Task: estimate the PBE0-D3(BJ) result for the gas-phase reaction Ag(EtCp) → Ag + EtCp.
Answer: d_min(Ag-C) to the leaving ligand in the reactant 2.157 Å, maximum Ag-C distance to the leaving ligand in the reactant 3.501 Å, Wiberg-Mayer bond order to the leaving group (total) 0.89, reciprocal of the compliance constant of the bond that breaks 125 N/m, Q_Bader(L), L = leaving ligand, reactant geometry -0.34 e and vertical bond dissociation energy, electronic energy only 164 kJ/mol

Task: estimate the r2SCAN+rVV10 result for the etch step *Hf + *NH2 + HF(g) + NH3(g) → *Hf-F + NH3(g) + NH3(g) (HF turning NH2 into NH3, with NH3 as the proton's relay) on aminated monoclinic HfO2(001) with 3.8 nm⁻² of bridging NH2 and 3.8 nm⁻² of bridging OH (periodic surface cell, 1.06 nm² in area) (remark: the surface is metastable, as it has a lower form).
Answer: zero-point vibrational energy correction to the barrier from the adsorbed state 0.01 eV, change in zero-point energy from the separated reactants to the transition state 0.17 eV, ZPE correction to ΔE_coads of both molecules before reaction 0.16 eV and zero-point energy correction to the reaction energy, from separated reactants to separated products 0.00 eV